Simulation summary

1. clean Pd(100) surface after uptake of 3.3 Cl atoms/nm², reaction 1/2 Cl2(g) → Cl(surface), cell area 1.21 nm²: RPBE//r2SCAN+rVV10 (remark: r2SCAN+rVV10 missed its lab check; its electronic state is in doubt; r2SCAN+rVV10's magnetism here may be an artefact) integral reaction energy at this coverage, averaged from zero coverage -1.51 eV, mean energy of reaction for raising the coverage from 0.8 per nm² to this value -1.50 eV
2. gaseous VPhCl3⁺, cation of: trichloro(phenyl)vanadium: ωB97M-V//ωB97X-D3(BJ) 2S+1 (ground state) 1
3. molybdenum disilicide in I4/mmm, no. 139, vacancy-mediated migration of palladium, Mo sublattice, paired with V_Mo, rich limits at the elemental references or the onset of spontaneous vacancy formation, other compounds not considered: PBEsol on r2SCAN geometries (remark: the same calculation in r2SCAN missed its lab check; may not be converged with the cell's size; an upper bound; diffusion in real samples may be far faster) diffusion activation energy at the equilibrium vacancy concentration under Mo-rich conditions 9.76 eV, diffusion activation energy at the equilibrium vacancy concentration under Si-rich conditions 7.96 eV
4. the reaction SiF3* → SiF2* + F* on Co/Si-terminated CoSi2(110): RPBE//rev-vdW-DF2 reaction barrier measured from the adsorbed reactant 0.56 eV
5. amorphous GaZnO_x (Ga/Zn = 1/2), Zn atom (bonded to 4 O; 2.46 Å from the defect) at an O vacancy (charge 0; the missing O was bonded to 1 Ga and 3 Zn; nearest metals Zn at 1.4 Å, Ga at 1.7 Å, Zn at 2.5 Å, Zn at 2.7 Å and Zn at 2.8 Å): DFT-r2SCAN (remark: such values missed their lab check; a learned potential made the glass) ⁶⁷Zn quadrupole coupling constant (C_Q) 38.8 MHz, quadrupolar asymmetry 0.70
6. O-deficient site (V_O) with added S close to the a-Al₂O₃/a-InGaZnO₄ interface, distance from interface 2 into the amorphous InGaZnO₄: 0.7 Å: DFT-HSE06 (remark: one site in one model; shallow levels aren't counted; the passivant doesn't stay bonded at the defect; includes a wider rearrangement of the stack; a more oxidized form may be more stable; its depth differs with its charge) stable charge state q at EF = EV (amorphous InGaZnO₄) 6 e
7. interstitial Ga near the interface of amorphous Al2O3 on amorphous InGaZn4O7, 1.0 Å into the amorphous InGaZn4O7 from interface 1, bonded to 5 O at charge +3, bonded to 3 O + 1 Zn at charge +1: DFT-HSE06 (remark: one site in one model; a metastable level; includes a wider rearrangement of the stack; the defect moves or rebonds away from this site; this method missed its lab check) ε_vert(+1→+2) − E_VBM(a-InGaZn₄O₇) 0.79 eV, E_rel (q: +1 → +2, after the vertical transition) 1.26 eV, offset ΔQ of the potential energy minima in the configuration coordinate diagram, +2/+1 4.2 amu^½ Å
8. β-Si3N4(0001) with 6.0 NH2 and 6.0 NH per nm², reaction N-H* + Ta(OEt)5 → N-Ta(OEt)4* + EtOH (first ligand exchange), 1.50 nm² cell: HSE06-D3(BJ)//r2SCAN+rVV10 (remark: not checked against measurements) energy change on reactant adsorption (adsorbed minus separated) -1.49 eV, E(separated products) − E(separated reactants) -0.43 eV, E(adsorbed products before desorption) − E(separated reactants) -0.85 eV, gaseous product desorption energy 0.41 eV
9. H-occupied O vacancy in amorphous Sn-Zn oxide with Sn:Zn = 1:2, average over sites, Fermi energy at the conduction band bottom, with respect to ½O₂ and ½H₂: DFT-HSE06 (remark: a learned potential made the glass; not checked against measurements; some of its traps are shallow in r2SCAN, and may ionise in a larger cell) E_form, charge state -1 4.19 eV
10. O diffusion in fcc Ir (bulk): DFT-PBEsol (remark: the same calculation in r2SCAN missed its lab check) energy penalty for substitutional occupancy by O relative to its most stable state there 0.00 eV, excess energy of O on an interstitial site over the most favorable O configuration there 0.30 eV
11. amorphous In-Zn oxide (In:Zn = 1:2), O atom (neighbours Zn at 2.01 Å (which has 4 O), Zn at 2.03 Å (5 O), In at 2.05 Å (4 O), In at 2.25 Å (4 O); 2.44 Å from the defect) at an O vacancy (charge 0; the missing O was bonded to 4 In; nearest metals In at 1.7 Å, In at 1.8 Å, In at 2.5 Å, Zn at 2.9 Å and In at 2.9 Å), 1 eV broadening, energy scale calibrated to ZnO's measured peak: r2SCAN with a full core hole (remark: not checked against measurements; a learned potential made the glass; includes a lasting rearrangement of the glass) O K-edge absorption intensity at the top of peak 1 of 4 (as a cross section) 0.72 Mb, cross section at the 2nd of 4 maxima in the O K-edge NEXAFS 0.78 Mb, O K-edge XANES intensity at the top of peak 3 of 4 (as a cross section) 0.78 Mb, O K-edge absorption cross section at the 4th of 4 peaks 0.55 Mb
12. Ru at the coincidence interface of Mo(110) with Ru(0001), replacing one Mo atom 1.2 Å from the interface, one solute per 1.05 nm², 15:16 commensurate surface cells, twist angle 24.7°, in-plane strains of 3% and 0.9% in Ru: DFT-r2SCAN (remark: not checked against measurements; an idealized interface, with no sites tried inside the Ru) segregation energy from substitutional solution in bulk molybdenum (negative when the solute is bound) -0.31 eV
13. InGaZnO₄ with an amorphous structure, In atom (bonded to 6 O; to 5 O without the defect; 2.79 Å from the defect) at an O vacancy holding two H (charge 0; as one H on metal and a hydroxyl; the missing O was bonded to 3 In; nearest metals In at 2.0 Å, In at 2.2 Å, In at 2.3 Å, Zn at 3.0 Å and In at 3.2 Å): HSE06 on r2SCAN geometries (remark: such values missed their lab check, which had only other elements; a learned potential made the glass; includes a lasting rearrangement of the glass; the sign means little, as η is near 1) ¹¹⁵In NMR quadrupolar coupling parameter C_Q 199 MHz
14. ordered Hf₀.₅Zr₀.₅O₂ in Pc, no. 7, Ga_Hf-F_O associate, polar orthorhombic phase, Hf and Zr in alternate (001) planes, charge -1, spin 1/2, on the O site with 2 Hf and 1 Zr at a mean 2.11 Å, about C1 symmetry, nucleus: F with 1 Hf at 2.07 Å and 1 Zr at 2.20 Å, part of the defect, 2.54 Å from the atom with the most spin: DFT-HSE06 (remark: this charge is never the stable one; in a test radical the isotropic part was over 25% off the all-electron value) ¹⁹F hyperfine A-tensor eigenvalue with the smallest absolute value 271 MHz, intermediate-magnitude principal value of the ¹⁹F hyperfine tensor 272 MHz, ¹⁹F principal hyperfine coupling constant (largest in magnitude) 359 MHz, core-electron contribution A1c to the ¹⁹F Fermi contact term -13.5 MHz
15. interstitial O near the interfaces of the Hf₀.₅Zr₀.₅O₂/SiO₂ stack on Si(001), 0.3 Å into the amorphous Hf0.5Zr0.5O2 from interface 2, the first interface of SiO2 with Hf0.5Zr0.5O2, bonded to 1 Hf + 1 O + 1 Zr at charge 0, bonded to 1 Si + 1 Zr at charge -2: DFT-HSE06 (remark: one site in one model; shallow levels aren't counted; the defect moves or rebonds away from this site) single stable charge state over the full range of EF in the Si gap -2 e
16. aniline adsorbed on α-cristobalite SiO2(101) with 4.9 Cl per nm², molecular adsorbate, areal density 0.61 nm⁻²: r2SCAN+rVV10 Bader charge on the adsorbate (net, positive for electron loss) 0.00 e, adsorption-induced vacuum level shift 0.02 eV
17. a single Co adatom on Cu(111) with Sn in a quarter of its top layer: DFT-PBEsol (remark: not checked against measurements; the added element's arrangement is assumed) surface migration energy by the hopping mechanism, easiest direction 0.458 eV
18. ZnTe (F-43m) with Cu on 6.25% of the Zn sites (1.1×10²¹ cm⁻³), periodic array of neutral dopants, at the undoped r2SCAN+rVV10 lattice, no spin-orbit coupling: DFT-r2SCAN (remark: the same calculation in HSE06 missed its lab check; the mass is rough, as the band is strongly mixed) optical effective mass of the valence-band holes 0.577 m_0, plasma energy Ep without background dielectric screening 1.63 eV
19. (V_S + F) complex near the h-BN/monolayer-MoS₂ interface, 1.5 Å inside the MoS₂ monolayer, measured from interface 1: HSE06+D3(BJ) (remark: one site in one model; the defect moves or rebonds away from this site; includes a wider rearrangement of the stack; not checked against measurements) binding energy (positive if bound) relative to interstitial F 0.2 Å into the monolayer MoS2 (Fermi level at the VBM of monolayer MoS2) 3.54 eV, binding energy (positive if bound) relative to interstitial F 0.2 Å into the monolayer MoS2 (Fermi level at mid-gap of monolayer MoS2) 2.98 eV
20. gas-phase ligand exchange MoO2(acac)2 + AlCl3 → MoO2(acac)Cl + Al(acac)Cl2, acac: acetylacetonate: r2SCAN-D4//ωB97X-D3(BJ) (remark: not checked against measurements; part of the path wasn't followed, so the barrier may be higher) enthalpy of the singlet transition state relative to the separated reactants at 298 K -90.7 kJ/mol
21. polar Pca2₁ HfO₂ with anion-site N at 3.12% and charge-compensating O vacancies at 1.56% of the O sites, (001)-oriented film under -2% in-plane biaxial strain, Hf₃₂O₆₁N₂ cell, homogeneous switching through the tetragonal structure: HSE06 on r2SCAN+rVV10 geometries computed band gap (at the transition state) 5.11 eV
22. Si dangling bond (backed by three O) with As in place of the Si near the interface of SiO2 on Si(110), distance from interface 2 into the amorphous SiO₂: 4.3 Å: DFT-r2SCAN (remark: one site in one model; shallow levels aren't counted) single stable charge state over the full range of EF in the Si gap 0.00 e
23. O₂* splitting into 2 O* on Rh(111) precovered with 1.9 MeCp per nm², A = 1.57 nm²: optB88-vdW//rev-vdW-DF2 (remark: the same calculation in rev-vdW-DF2 missed its lab check on clean surfaces' barriers) reaction barrier measured from the adsorbed reactant 0.05 eV, reverse reaction barrier with respect to separately adsorbed products 2.54 eV
24. wurtzite aluminum nitride, V_N-B_Al associate, charge 0, spin 1/2, about Cs symmetry, nucleus: N with 1 B at 1.62 Å and 3 Al at 1.91 to 1.94 Å, 1.62 Å from the atom with the most spin, mean of 2 alike: DFT-HSE06 PAW-sphere p spin population of the atom 0.011 electrons
25. a parallel bilayer of CdI2-type CaCl2 in AbC AbC stacking, sites lettered from the bottom, anions in capitals: rev-vdW-DF2 (remark: not checked against measurements) Ev vs. top-surface vacuum level -8.169 eV, CBM vs. vacuum (top surface) -2.730 eV
26. atomic H adsorbed on Ni-terminated δ-Ni2Si(100) (axes b < a < c) precovered with 11.5 H per nm², 1.05 nm² cell: rev-vdW-DF2 (remark: this method missed its lab check on clean surfaces) H₂(g)-referenced formation energy 0.08 eV, weakening of adsorption relative to the clean surface (positive if weaker) 0.36 eV
27. clean Au(111) surface after uptake of 13.7 F atoms/nm², reaction HF(g) → F(surface) + 1/2 H2(g), cell area 0.87 nm²: rev-vdW-DF2//r2SCAN+rVV10 (remark: r2SCAN+rVV10 missed its lab check; a rebuilt layer, which a real surface needn't reach) integral reaction energy at this coverage, averaged from zero coverage 1.14 eV
28. β-Ga2O3 in C2/m, S on O's site next to Zn on Ga's site, charge +3, at a 6-fold site of Ga and a 4-fold site of O, C1 but nearly Cs symmetry, local vibrational mode: the highest of 2: RPBE at r2SCAN's lattice (remark: its lab check passed, but had no case like this) harmonic vibrational frequency 866 cm^-1
29. amorphous-phase TiSi₂O₆, one triplet O2 molecule, at one cell's bottleneck, in a ring of 2 Ti, 4 Si and 6 O atoms, centred 1.97 Å from the nearest atom of the undisturbed glass, closest contact O to O 2.52 Å, at the transition state: r2SCAN+rVV10 (remark: a learned potential made the glass; the search can miss sites where the gas takes an electron or reacts) QTAIM charge of the molecule -0.06 e, fraction of the free-molecule spin retained on the molecule 0.98, bond length of the molecule 1.227 Å, maximum host-atom displacement 0.69 Å, strain energy E_strain of the host glass 0.35 eV
30. 4H-silicon carbide in P6₃mc, no. 186, Mg_Si-B_C associate, 4H polytype, charge 0, spin 1/2, on the hexagonal site of Si and the quasi-cubic site of C, about C1 symmetry, nucleus: Mg with 3 C at 2.05 to 2.15 Å and 1 B at 2.29 Å, part of the defect, 2.15 Å from the atom with the most spin: DD-PBE0 on HSE06 geometries (remark: this charge is never the stable one; the isotropic part lacks core polarization) ²⁵Mg isotropic hyperfine coupling constant 10.4 MHz, anisotropic ²⁵Mg hyperfine coupling constant b (A∥ = a + 2b) -2.90 MHz
31. the reaction Ni(acac)2(g) + 23 O3(g) → Ni(s) + 10 CO2(g) + 23 O2(g) + 7 H2O(g), acac: acetylacetonate: r2SCAN+rVV10//rev-vdW-DF2 (remark: this method missed its lab check, putting depositions too far uphill) ΔEel for the reaction -87.81 eV, Gibbs free energy of reaction at 200 °C and 1 bar partial pressure of each gas -98.55 eV, Gibbs free energy of reaction at 300 °C and 1 bar partial pressure of each gas -100.85 eV, Gibbs free energy of reaction at 400 °C and 1 bar partial pressure of each gas -103.09 eV
32. shorted capacitor of wurtzite Al0.67Sc0.33N (0001) on Mo(110) and under Ti-ended TiN(111), 8 cation planes thick, ordered alloy with zigzag chains of the rarer cation, bcc Mo and rock-salt TiN strained to fit the film, abrupt single-domain model, polarized away from the top interface: LDA on r2SCAN+rVV10 geometries (remark: not checked against measurements; the top electrode is strained by up to 5.6%) out-of-plane electric field E_film (negative if opposed to the polarization P) 3.7 MV/cm